Within r2SCAN meta-GGA, SrCu2P4 [I4/mmm] is found to have a Drude plasma frequency of 2.63 eV, a r.m.s. Fermi speed of 4.39 ×10⁵ m/s, a ρ_0λ product of 34.3 ×10⁻¹⁶ Ω m², a lowest free-carrier plasma energy of 2.15 eV, an ω_p,max of 2.84 eV and a ρλ product along the best axis of 29.5 ×10⁻¹⁶ Ω m².
Sr3YTe4 [Cmmm] was studied in r2SCAN+rVV10, where its Drude plasma frequency equals 2.97 eV, its r.m.s. Fermi speed equals 6.30 ×10⁵ m/s, its ρ_0λ product equals 35.8 ×10⁻¹⁶ Ω m², its lowest free-carrier plasma energy equals 2.82 eV, its ω_p,max equals 3.21 eV and its ρλ product along the best axis equals 31.8 ×10⁻¹⁶ Ω m².